Simulation summary

When the reaction Si-O + HF → Si-F + H-O of one molecule with one Si-O bond in borophosphosilicate glass with three B and two P to 14 Si (modelled as Si28B6P4O75) (at one 1.63 Å bond picked for a low transition state, with the attacked Si bonded to 4 O, and the leaving O to 2 Si at an angle of 126° to the bond, with the molecule beside it, before it reacts) is calculated with r2SCAN+rVV10 (remark: the glass is a bond-switching model), the Bader charge on the attacked Si atom is 3.27 e, the Bader charge on the leaving O atom is -1.62 e, the Bader effective charge of the F atom originating from the molecule is -0.79 e and the AIM charge on the hydrogen atom being transferred is 0.76 e.

When the reaction O-Mo(NtBu)2(NMe2)* + H2S → O-Mo(NtBu)2(SH)* + HNMe2 (co-reactant's ligand exchange; following O-H* + Mo(NtBu)2(NMe2)2 → O-Mo(NtBu)2(NMe2)* + HNMe2; the grafted Mo is bonded to one O of the surface) on α-cristobalite SiO2(101) terminated by 4.9 non-geminal single silanol groups per nm² (1.63 nm² cell) is calculated with transition-state theory on r2SCAN+rVV10 (remark: this method missed its lab check on barriers; the products lie above the transition state), the log10(rate/s⁻¹) per free site from the gas at 1 Torr, 100 °C is 3.4, the log10(rate/s⁻¹) per free site from the gas at 1 Torr, 200 °C is 3.1, the log10(rate/s⁻¹) per free site from the gas at 1 Torr, 300 °C is 2.9, the log10(rate/s⁻¹) per free site from the gas at 1 Torr, 400 °C is 2.8, the log10 of the rate constant in s⁻¹ from an intermediate at 100 °C is 4.1 and the log10 of the rate constant in s⁻¹ from an intermediate at 200 °C is 5.7.

We ran HSE06 on a vacancy on the lanthanum sublattice (V_La) in A-type La2O3 (charge -2, spin 1/2, about Cs symmetry, nucleus: La with 7 O at 2.29 to 2.93 Å, 4.86 Å from the atom with the most spin) (remark: this charge is never the stable one; the state is in doubt) and found that its local spin population from Voronoi analysis is 0.010 electrons, its s-orbital spin population in the atom's PAW sphere is 0.001 electrons, its local p-channel spin population (PAW-sphere projection) is 0.006 electrons, its d-orbital spin population in the atom's PAW sphere is 0.002 electrons and its atomic f spin population ρf (PAW sphere) is 0.001 electrons.

We ran PBEsol ΔSCF on r2SCAN+rVV10 geometries on a surface Rh atom (bonded to 9 Rh, and to N of the adsorbate; 0.3 Å above the adsorbate-free surface's top heavy atom; one of 4 alike) beside reacted Ta(NMe2)5 (split into C8H24N4Ta (on Rh) and C2H6N (on Rh)) on pristine Rh(111) (coverage 1.01 per nm²) (remark: its lab check passed, but had no case like this; other products may be lower) and found that its EB(Rh 3d5/2) (EF = 0, calibrated to one experimental line) is 307.07 eV and its Rh 3d5/2 CLS relative to the substrate component is -0.15 eV.

We ran TASK on r2SCAN geometries on 4H-SiC (space group P6₃mc) in which Sb replaces 2.08% of the C atoms (1.0×10²¹ cm⁻³) (periodic array of neutral dopants, site beside 4 Si (hexagonal), at the undoped r2SCAN lattice, site symmetry 3m, no spin-orbit coupling) (remark: not checked against measurements; another form is close in energy, and other methods may prefer it) and found that its EF − EC (rigid-band approximation, undoped host at the same electron concentration) is 0.380 eV and its rigid-band density of states at the Fermi level of the undoped host at the same electron concentration is 6.1e+21 per eV per cm³.

When the reaction SiH3CH3(g) → SiH3* + CH3* (dissociative adsorption) at the two atoms of one dimer (bare Si and bare Si) on otherwise H-covered Si(001)-2×1 (2.36 nm² cell) is calculated with transition-state theory on HSE06-D3(BJ)//r2SCAN+rVV10 with a ωB97M-V cluster correction (remark: r2SCAN+rVV10 missed its lab check on barriers), the log10(rate/s⁻¹) per free site from the gas at 1 Torr, 400 °C is -4.7, the log10(rate/s⁻¹) per free site from the gas at 1 Torr, 600 °C is -3.1, the log10(rate/s⁻¹) per free site from the gas at 1 Torr, 800 °C is -2.0, the log10(rate/s⁻¹) per free site from the gas at 1 Torr, 1000 °C is -1.2, the log10 of the rate constant in s⁻¹ from the adsorbed state at 400 °C is 2.3 and the log10 of the rate constant in s⁻¹ from the adsorbed state at 600 °C is 4.7.

When bis(tert-butylimido)bis(dimethylamido)molybdenum adsorbed on a full inhibitor layer of bis(dimethylamino)dimethylsilane (bound by SiMe2(NMe2)2 → SiC4H12N* + C2H6N*; 1.3 per nm²) on bare W(110) (1.48 nm² cell) is calculated with transition-state theory on r2SCAN+rVV10 (remark: not checked against measurements; with estimated vibrations), the decadic logarithm of the molecular desorption rate constant in s⁻¹ at 150 °C is 11.8.

We ran PBEsol on r2SCAN+rVV10 geometries on a free-standing rutile (P42/mnm) TiO2(100) slab with 6 cation layers (2×2 cell, with 3 × (O replaced by NH) on each face per 54 Å² cell) (remark: not checked against measurements) and found that its surface formation energy (mean of both faces, relative to the crystal and free NH3 and H2O at 0 K) is 1.7 J/m2 and its ΔE per O → NH substitution vs. the bare slab (NH3 in, H2O out, negative if favorable) is 1.014 eV.

When copper incorporated on the indium sublattice (Cu_In) in cubic In2O3 (S6-symmetric In site, neutral, 2 unpaired electrons, 1e20 defects/cm³) is calculated with PBEsol (partly with r2SCAN force constants) + T-matrix and Boltzmann transport (remark: the same calculation in r2SCAN missed its lab check; leaves out scattering by the defect's spin or reorientation), the average inverse phonon lifetime due to defects at 0.5 THz is 0.013 ns⁻¹, the average inverse phonon lifetime due to defects at 1 THz is 0.17 ns⁻¹, the average inverse phonon lifetime due to defects at 1.5 THz is 0.77 ns⁻¹, the average inverse phonon lifetime due to defects at 2 THz is 2.4 ns⁻¹, the average inverse phonon lifetime due to defects at 3 THz is 25 ns⁻¹ and the average inverse phonon lifetime due to defects at 4 THz is 39 ns⁻¹.

When the aqueous cleavage of the Si-N bond of Si(NH2)3-NHSiH3 (a cluster model of silicon nitride) by NH2OH (by its O) (3 further explicit waters, etchant at 1 mol/L, associative path) is calculated with ωB97M-V/C-PCM//B3LYP-D4 (remark: this method missed its lab check; ωB97M-V's Si-N barriers are far below those from measured etch rates), the ΔG‡(25 °C, largest rise from reactants or any earlier minimum) is 88.1 kJ mol⁻¹ and the base-10 logarithm of the per-bond Eyring rate in s⁻¹ at 25 °C and an etchant concentration of 1 mol L⁻¹ is -2.6.

We ran PBEsol on r2SCAN+rVV10 geometries on a vacancy of N at the 180° domain wall on (21-30) in wurtzite AlN (an IDB* with a kink every 2½ cells, whose step moves those kinks, at +2% biaxial strain across the polar axis, charge +1, one defect per 82 Å² of wall) (remark: not checked against measurements) and found that its clean-wall barrier for an equal wall area is 0.752 eV.

When an O atom (bonded to 2 In and 1 Ga at 1.88 to 2.15 Å) in amorphous mixed oxide of indium, gallium and zinc in the atomic proportions 4:1:1 (defect-free, quenched sample 2) is calculated with r2SCAN with semicore states (remark: such values missed their lab check; a learned potential made the glass), the C_Q(¹⁷O) is 4.89 MHz.

When O-vacancy defect near the interface between GeO2 and Ge(001) (4.9 Å into the amorphous GeO2 from interface 2, at a site bonded to 2 Ge) is calculated with TASK (remark: one site in one model; one charge is only metastable; not converged with the cell's size; the same calculation in HSE06 missed its lab check), the +2/+1 trap level above the germanium valence band edge is -0.31 eV, the +2/0 trap level above the germanium valence band edge is -0.31 eV and the +1/0 trap level above the germanium valence band edge is -0.32 eV.

We ran r2SCAN with a full core hole on an O atom (neighbours Ga at 1.80 Å (which has 4 O), Ga at 1.86 Å (4 O), In at 2.38 Å (6 O)) in a-InGaZnO4 (cooling rate 270 K/ps) (defect-free, quenched sample 1, 1 eV broadening, energy scale calibrated to ZnO's measured peak) (remark: not checked against measurements; a learned potential made the glass) and found that its O K-edge σ_abs at peak 1 of 3 is 1.53 Mb, its peak absorption cross section at the oxygen K edge (2nd peak out of 3) is 0.64 Mb and its O K-edge absorption cross section at the 3rd of 3 peaks is 0.42 Mb.

When an isolated pair of neutral F and Ti atoms (lowest electronic state found, the interaction energy over the bare nuclei's repulsion) is calculated with scalar-relativistic r2SCAN (remark: not checked against measurements), the ratio of the interatomic potential to the unscreened nuclear Coulomb repulsion at 0.4 Å is 0.124, the ratio of the interatomic potential to the unscreened nuclear Coulomb repulsion at 0.45 Å is 0.102, the ratio of the interatomic potential to the unscreened nuclear Coulomb repulsion at 0.5 Å is 0.0824 and the ratio of the interatomic potential to the unscreened nuclear Coulomb repulsion at 0.6 Å is 0.0523.

We ran HSE06 ΔSCF on r2SCAN geometries on an O atom (neighbours Zn at 1.93 Å (which has 4 O), Zn at 1.96 Å (4 O), Zn at 2.01 Å (4 O), In at 2.22 Å (6 O)) in amorphous In-Zn oxide (In:Zn = 1:1) (defect-free, quenched sample 3) (remark: not checked against measurements; a learned potential made the glass) and found that its O 1s XPS binding energy shift vs. the mean over O atoms in the defect-free film is -0.18 eV.

We ran r2SCAN-D4/SMD//B3LYP-D4 on the breaking of the Ge-Sn bond in a cluster model of GeSn, GeH2(OH)-SnH3, on reaction with HF2⁻ in the aqueous phase (3 further explicit waters, etchant at 1 mol/L, direct path with no adduct) (remark: this method missed its lab check) and found that its Gibbs energy change ΔG for forming the prereaction complex from the separated reactants at 25 °C is 18.1 kJ mol⁻¹, its Gibbs energy of the first intermediate relative to the separated reactants (with the bond broken and a new group on the center, 25 °C) is 79.4 kJ/mol, its G_rel of the second TS (H transfer and Ge–F bond formation, 25 °C, zero at the isolated reactants) is 75.7 kJ mol⁻¹, its Gibbs energy of the 2nd intermediate with respect to the infinitely separated reactants at 25 °C (bond ruptured, new group attached to the centre) is 77.2 kJ mol⁻¹, its G_rel of the 3rd TS (H transfer, T = 25 °C, zero at separated reactants) is 87.0 kJ mol⁻¹ and its ΔGPC relative to isolated reactants (T = 25 °C) is 14.8 kJ mol⁻¹.

We ran r²SCAN on an O vacancy holding one H in amorphous In-Zn oxide (In:Zn = 2:1) (Fermi level at the conduction band minimum, against ½O2 and ½H2) (remark: a learned potential made the glass; not checked against measurements) and found that its σ(E_f) over sites, q = +1 is 0.26 eV.

When a surface Hf atom (bonded to 4 F and 4 O; 2.2 Å below the adsorbate-free surface's top heavy atom) beside intact adsorbed Mo(CO)6 on monoclinic HfO2 (-111) surface after fluorination (18.3 × 10¹⁴ F atoms/cm²) (coverage 0.76 per nm²) is calculated with r2SCAN+rVV10 (remark: the surface is metastable, as it has a lower form; a bond of the surface opens), the d_min(Hf–F) is 1.89 angstrom, the largest bond length d(Hf–F) is 2.23 angstrom, the d_min(Hf–O) is 2.10 angstrom and the largest bond length d(Hf–O) is 2.40 angstrom.

When PbPt2O4 (space group P-1) (r2SCAN structure, axes a < b < c) is calculated with PBEsol + Boltzmann transport with a constant mean free path (remark: the same calculation in r2SCAN missed its lab check; so anisotropic that a polycrystal's value can lie far from the mean), the single-band carrier concentration at 295 K from the absolute value of the mean RH is 2.71 ×10²² cm⁻³ and the Hall mobility per nm of mean free path at 295 K is 0.836 cm²/Vs.

We ran r2SCAN-D4//ωB97X-D3(BJ) on the product complex of the gas-phase ligand exchange SnCl2 + AlH3 → SnHCl + AlH2Cl (singlet) (remark: not checked against measurements) and found that its relative enthalpy at 298 K (vs. separated reactants) is -168.5 kJ mol⁻¹.

We ran rev-vdW-DF2//r2SCAN+rVV10 on a neutral Be atom on Ga's site in clean GaN(0001)-2×2 with Ga adatoms (1.05 nm² cell) (remark: r2SCAN+rVV10 missed its lab check; the polar slab has an unscreened field) and found that its segregation energy from the fifth atomic layer to an adatom's place (negative if favourable) is 1.92 eV, its segregation energy from the fifth atomic layer to the top atomic layer (a threefold site) (negative if favourable) is -0.76 eV and its fifth-to-third atomic layer segregation energy ΔE_seg (negative when energetically favored) is -0.19 eV.

We ran HSE06 on r2SCAN+rVV10 geometries on wurtzite-structure GaN with 8.33% of its cation sites occupied by Lu (stress-free, one quasi-random Ga44Lu4N48 cell, lowest unconstrained path found for polarization reversal in 48 formula units) (remark: not checked against measurements) and found that its ferroelectric switching energy barrier is 95.0 meV per formula unit.

When Mo(CO)6 adsorbed on a full inhibitor layer of bis(dimethylamino)dimethylsilane (bound by SiMe2(NMe2)2 + H* → SiC4H12N* + C2H7N; 1.8 per nm²) on amorphous Al2O3 with 7.2 OH per nm² (1.11 nm² cell) is calculated with transition-state theory on optB88-vdW//r2SCAN+rVV10 (remark: not checked against measurements; one patch of a glass that a learned potential made; the slab has a lower form; with estimated vibrations), the Arrhenius activation energy for molecular desorption (250 °C) is 0.60 eV, the decadic logarithm of the molecular desorption rate constant in s⁻¹ at 150 °C is 9.3, the decadic logarithm of the molecular desorption rate constant in s⁻¹ at 250 °C is 10.7 and the decadic logarithm of the molecular desorption rate constant in s⁻¹ at 350 °C is 11.6.

We ran HSE06 on r2SCAN geometries on a Zn atom (neighbours O at 1.93, 1.99, 2.01, 2.15 and 2.17 Å; nearest metal Zn at 2.76 Å; 2.98 Å from the defect) at an O vacancy holding one H (charge 0; as H on metal; the missing O was bonded to 3 Ga; nearest metals Ga at 1.8 Å, Ga at 1.9 Å, Ga at 2.3 Å, Zn at 3.1 Å and Zn at 3.2 Å) in amorphous ternary oxide containing gallium and zinc in a mole ratio of 1 to 1 (remark: a learned potential made the glass; this form is never the stable one in HSE06) and found that its s-orbital spin population in the atom's PAW sphere is 0.002 electrons, its l = 1 projected spin population in the atom's PAW augmentation sphere is 0.003 electrons and its d-projected spin population within the atomic PAW sphere is 0.002 electrons.

We ran r²SCAN on LaIr3Ge2 (space group P6/mmm) (r2SCAN structure) and found that its ballistic conductance per unit area across the (0001) plane is 0.708 ×10¹⁵ S/m², its ballistic conductance per unit area across the (10-10) plane is 0.244 ×10¹⁵ S/m², its ballistic conductance per unit area across the (11-20) plane is 0.245 ×10¹⁵ S/m² and its ballistic conductance per unit area across the (10-11) plane is 0.594 ×10¹⁵ S/m².

When Sigma-3 (7 7 -11)/(-5 -5 13)[1-10] asymmetric tilt grain boundary in face-centered cubic Al is calculated with PBEsol (remark: the same calculation in r2SCAN missed its lab check), the GBE (grain boundary energy) is 0.429 J/m2.

We ran r2SCAN on r2SCAN+rVV10 geometries on a C atom (bonded to O and Mn; one of 3 alike) of gaseous tricarbonyl(methylcyclopentadienyl)manganese (Mn(MeCp)(CO)3) (isolated molecule) and found that its Bader atomic charge q(C) in the electronic ground state is 0.91 e and its final-state partial charge on C from Bader analysis, including the charge of the core hole is 0.35 e.

When gaseous As2H4⁻ (doublet, anion of: diarsane) is calculated with ωB97X-D3(BJ), the Hirshfeld charge per AsH2 group is -0.50 e and the Hirshfeld spin population ρs of each AsH2 group is 0.50.

When the gas-phase reaction Cu(nacnac)(SMe2) → Cu(nacnac) + Me2S (nacnac: N,N'-dimethyl-2,4-pentanediiminato) is calculated with ωB97M-V//PBE0-D3(BJ) (remark: this method missed its lab check), the bond strength as the dissociation enthalpy at T = 298 K is 89.9 kJ mol⁻¹, the ΔGr at 298 K and 1 bar is 45 kJ mol⁻¹, the ΔGr at 500 K and 1 bar is 11 kJ mol⁻¹ and the ΔGr at 700 K and 1 bar is -21 kJ mol⁻¹.

We ran r²SCAN on a platinum-vacancy complex (Pt_Ir–V_Ir) in fcc Ir (in the lowest form on its migration path) (remark: the same calculation in PBEsol missed its lab check) and found that its lowest principal elastic dipole moment (positive sign: defect expands the lattice) is -10.6 eV, its intermediate principal elastic dipole component (sign convention: positive = expansive) is -10.2 eV and its P1 (elastic dipole principal values ordered P1 ≥ P2 ≥ P3, positive for dilatation of the crystal) is -10.1 eV.

We ran r2SCAN-D4//ωB97X-D3(BJ) on the gas-phase dissociative electron attachment e⁻ + InMeF2 → InF2⁻ + CH3 (remark: not checked against measurements) and found that its thermodynamic threshold (T = 0 K) is -0.59 eV.